Calculated properties

When Pd5PbGe [P4/mmm] is calculated with MACE-MPA-0 (machine-learned potential), the elastic constant C44 is 44.40 GPa, the Poisson's ratio (Hill average) is 0.351, the longitudinal speed of sound in a polycrystal is 4.011 km/s, the transverse speed of sound in a polycrystal is 1.923 km/s and the elastic Debye temperature is 249.9 K.
We ran SevenNet-0 (machine-learned potential) on LaNd$_{2}$SnO [P4/mmm, #123] and found that its elastic constant C44 is 11.13 GPa, its Poisson's ratio (Hill average) is 0.392, its longitudinal speed of sound in a polycrystal is 3.600 km/s, its transverse speed of sound in a polycrystal is 1.521 km/s and its elastic Debye temperature is 175.0 K.
We ran PET-OMat-S (machine-learned potential) on Ba$_{6}$MgAg [I4/mmm, #139] and found that its elastic constant C44 is 8.33 GPa, its Poisson's ratio (Hill average) is 0.216, its longitudinal speed of sound in a polycrystal is 2.285 km/s, its transverse speed of sound in a polycrystal is 1.375 km/s and its elastic Debye temperature is 121.8 K.
When SrPdTe [I4$_{1}$md, #109] is calculated with PET-OMat-S (machine-learned potential), the elastic constant C44 is 13.26 GPa, the Poisson's ratio (Hill average) is 0.341, the longitudinal speed of sound in a polycrystal is 3.389 km/s, the transverse speed of sound in a polycrystal is 1.663 km/s and the elastic Debye temperature is 183.8 K.
When CoPd2 [I4/mmm] is calculated with PET-OMat-S (machine-learned potential), the elastic constant C44 is 94.70 GPa, the Poisson's ratio (Hill average) is 0.300, the longitudinal speed of sound in a polycrystal is 4.802 km/s, the transverse speed of sound in a polycrystal is 2.564 km/s and the elastic Debye temperature is 354.1 K.
When Pd$_{4}$Co$_{5}$Ni [P$\bar{6}$m2, #187] is calculated with MACE-MPA-0 (machine-learned potential), the elastic constant C44 is 52.55 GPa, the Poisson's ratio (Hill average) is 0.333, the longitudinal speed of sound in a polycrystal is 5.169 km/s, the transverse speed of sound in a polycrystal is 2.585 km/s and the elastic Debye temperature is 368.0 K.
When MnMoCo$_{6}$Ga$_{4}$ [I4/mmm, #139] is calculated with SevenNet-0 (machine-learned potential), the elastic constant C44 is 78.70 GPa, the Poisson's ratio (Hill average) is 0.381, the longitudinal speed of sound in a polycrystal is 5.155 km/s, the transverse speed of sound in a polycrystal is 2.261 km/s and the elastic Debye temperature is 330.4 K.
When Sr$_{2}$Ca$_{2}$Bi$_{2}$Se [I4/mmm, #139] is calculated with PET-OMAD-S (machine-learned potential), the elastic constant C44 is 13.58 GPa, the Poisson's ratio (Hill average) is 0.249, the longitudinal speed of sound in a polycrystal is 3.412 km/s, the transverse speed of sound in a polycrystal is 1.973 km/s and the elastic Debye temperature is 199.5 K.
We ran MACE-MPA-0 (machine-learned potential) on AuAlSnSe$_{4}$ [I$\bar{4}$, #82] and found that its elastic constant C44 is 16.71 GPa, its Poisson's ratio (Hill average) is 0.318, its longitudinal speed of sound in a polycrystal is 2.874 km/s, its transverse speed of sound in a polycrystal is 1.485 km/s and its elastic Debye temperature is 164.2 K.
When MoZn$_{4}$Cd$_{2}$ [I4/mmm, #139] is calculated with MACE-MPA-0 (machine-learned potential), the elastic constant C44 is 68.55 GPa, the Poisson's ratio (Hill average) is 0.295, the longitudinal speed of sound in a polycrystal is 4.885 km/s, the transverse speed of sound in a polycrystal is 2.635 km/s and the elastic Debye temperature is 333.5 K.
We ran PET-OMat-S (machine-learned potential) on CsRbNiH$_{4}$ [I$\bar{4}$m2, #119] and found that its elastic constant C44 is 4.31 GPa, its Poisson's ratio (Hill average) is 0.306, its longitudinal speed of sound in a polycrystal is 2.587 km/s, its transverse speed of sound in a polycrystal is 1.367 km/s and its elastic Debye temperature is 162.5 K.
We ran PET-MAD-S 1.6+D3(BJ) (machine-learned potential) on PoAsBr [P3m1, #156] and found that its elastic constant C44 is 21.23 GPa and its Poisson's ratio (Hill average) is 0.281.
We ran PET-OMAD-S (machine-learned potential) on SrCu [P63/mmc] and found that its elastic constant C44 is 7.70 GPa, its Poisson's ratio (Hill average) is 0.279, its longitudinal speed of sound in a polycrystal is 3.124 km/s, its transverse speed of sound in a polycrystal is 1.730 km/s and its elastic Debye temperature is 184.9 K.
We ran PET-OMat-S (machine-learned potential) on Hf5CoZn4 [P4/mmm] and found that its elastic constant C44 is 33.97 GPa, its Poisson's ratio (Hill average) is 0.373, its longitudinal speed of sound in a polycrystal is 3.793 km/s, its transverse speed of sound in a polycrystal is 1.706 km/s and its elastic Debye temperature is 220.6 K.
We ran MACE-MPA-0 (machine-learned potential) on Pb$_{4}$CdSe$_{2}$Te$_{3}$ [R3m, #160] and found that its elastic constant C44 is 18.50 GPa, its Poisson's ratio (Hill average) is 0.348, its longitudinal speed of sound in a polycrystal is 2.767 km/s, its transverse speed of sound in a polycrystal is 1.335 km/s and its elastic Debye temperature is 141.0 K.
We ran PET-OMAD-S (machine-learned potential) on BaAg$_{2}$Ga [R$\bar{3}$m, #166] and found that its elastic constant C44 is 10.52 GPa, its Poisson's ratio (Hill average) is 0.335, its longitudinal speed of sound in a polycrystal is 3.092 km/s, its transverse speed of sound in a polycrystal is 1.541 km/s and its elastic Debye temperature is 175.0 K.
When Ru4Pt3 [I4/mmm] is calculated with PET-OMat-S (machine-learned potential), the elastic constant C44 is 129.8 GPa, the Poisson's ratio (Hill average) is 0.289, the longitudinal speed of sound in a polycrystal is 5.208 km/s, the transverse speed of sound in a polycrystal is 2.838 km/s and the elastic Debye temperature is 386.0 K.
When MoCu$_{3}$Te$_{4}$ [P$\bar{4}$3m, #215] is calculated with HSE06 hybrid DFT, the elastic constant C44 is 16.04 GPa.
When Ga$_{2}$Al$_{4}$As$_{3}$Sb$_{3}$ [P3m1, #156] is calculated with DFT (PBEsol), the elastic constant C44 is 28.42 GPa, the Poisson's ratio (Hill average) is 0.272, the Vickers hardness (empirical estimate) is 4.775 GPa, the longitudinal speed of sound in a polycrystal is 4.763 km/s, the transverse speed of sound in a polycrystal is 2.665 km/s and the elastic Debye temperature is 298.0 K.
When HfPt$_{2}$S$_{3}$Se$_{3}$ [P3m1, #156] is calculated with PET-MAD-S 1.6+D3(BJ) (machine-learned potential), the elastic constant C44 is 19.64 GPa and the Poisson's ratio (Hill average) is 0.221.
When TaAg$_{8}$ [I4/mmm, #139] is calculated with SevenNet-0 (machine-learned potential), the elastic constant C44 is 26.16 GPa, the Poisson's ratio (Hill average) is 0.410, the longitudinal speed of sound in a polycrystal is 3.383 km/s, the transverse speed of sound in a polycrystal is 1.318 km/s and the elastic Debye temperature is 170.4 K.
When V4Nb3 [R-3m] is calculated with MACE-MPA-0 (machine-learned potential) (remark: doubtful: it relaxed to a cell whose proportions differ from the given one's by over 8%), the elastic constant C44 is 36.68 GPa, the Poisson's ratio (Hill average) is 0.405, the longitudinal speed of sound in a polycrystal is 5.270 km/s, the transverse speed of sound in a polycrystal is 2.109 km/s and the elastic Debye temperature is 284.4 K.
When NaScSSe [R3m, #160] is calculated with SevenNet-0 (machine-learned potential), the elastic constant C44 is 18.93 GPa, the Poisson's ratio (Hill average) is 0.285, the longitudinal speed of sound in a polycrystal is 4.787 km/s, the transverse speed of sound in a polycrystal is 2.626 km/s and the elastic Debye temperature is 311.7 K.
We ran MACE-MPA-0 (machine-learned potential) on ordered In$_{0.25}$Al$_{0.75}$P$_{0.75}$As$_{0.25}$ [P3m1, #156] (lattice parameters set to GaAl$_{3}$P$_{3}$As values) and found that its elastic constant C44 is 29.78 GPa, its Poisson's ratio (Hill average) is 0.344, its longitudinal speed of sound in a polycrystal is 6.555 km/s, its transverse speed of sound in a polycrystal is 3.195 km/s and its elastic Debye temperature is 384.5 K.
When Co$_{3}$Ni$_{2}$ [P4/mmm, #123] is calculated with EAM (force field), the elastic constant C44 is 109.5 GPa, the Poisson's ratio (Hill average) is 0.325, the longitudinal speed of sound in a polycrystal is 5.570 km/s, the transverse speed of sound in a polycrystal is 2.837 km/s and the elastic Debye temperature is 424.9 K.
When Mg$_{2}$Hg$_{3}$Zn$_{2}$Se$_{7}$ [R3m, #160] is calculated with SevenNet-0 (machine-learned potential), the elastic constant C44 is 10.01 GPa, the Poisson's ratio (Hill average) is 0.363, the longitudinal speed of sound in a polycrystal is 3.326 km/s, the transverse speed of sound in a polycrystal is 1.541 km/s and the elastic Debye temperature is 170.9 K.
When AuInGa4Se8 [P-42m] is calculated with DFT (PBEsol), the elastic constant C44 is 20.06 GPa, the Poisson's ratio (Hill average) is 0.298, the longitudinal speed of sound in a polycrystal is 3.341 km/s, the transverse speed of sound in a polycrystal is 1.793 km/s and the elastic Debye temperature is 204.6 K.
We ran HSE06 hybrid DFT on Lu$_{2}$RuIr [Fm$\bar{3}$m, #225] (lattice parameters set to Sc$_{2}$RuIr values) and found that its elastic constant C44 is 109.9 GPa, its Poisson's ratio (Hill average) is 0.306, its longitudinal speed of sound in a polycrystal is 4.875 km/s, its transverse speed of sound in a polycrystal is 2.577 km/s and its elastic Debye temperature is 338.2 K.
We ran PET-OMat-S (machine-learned potential) on NaAcFeH6 [P3m1] and found that its elastic constant C44 is 14.62 GPa, its Poisson's ratio (Hill average) is 0.264, its longitudinal speed of sound in a polycrystal is 3.900 km/s, its transverse speed of sound in a polycrystal is 2.208 km/s and its elastic Debye temperature is 333.5 K.
We ran PET-OMat-S (machine-learned potential) on Y$_{2}$Mn$_{3}$FeSi$_{4}$ [P$\bar{4}$m2, #115] and found that its elastic constant C44 is 83.97 GPa, its Poisson's ratio (Hill average) is 0.265, its longitudinal speed of sound in a polycrystal is 6.360 km/s, its transverse speed of sound in a polycrystal is 3.597 km/s and its elastic Debye temperature is 477.8 K.
We ran GFN1-xTB (tight binding) on Pb4MgSeTe4 [I4/mmm] and found that its elastic constant C44 is 13.75 GPa, its Poisson's ratio (Hill average) is 0.289, its longitudinal speed of sound in a polycrystal is 4.082 km/s, its transverse speed of sound in a polycrystal is 2.225 km/s and its elastic Debye temperature is 241.8 K.
We ran PET-MAD-S 1.6 (machine-learned potential) on PdPbF$_{6}$ [R$\bar{3}$m, #166] and found that its elastic constant C44 is 27.24 GPa, its Poisson's ratio (Hill average) is 0.352, its longitudinal speed of sound in a polycrystal is 3.779 km/s, its transverse speed of sound in a polycrystal is 1.804 km/s and its elastic Debye temperature is 254.1 K.